DFT results

CaIn₂As₂ [R3̄m, rhombohedral], T = 300 K / r2SCAN+rVV10 / frequency below which heat is carried (50%): 46 cm-1 / frequency below which heat is carried (90%): 116 cm-1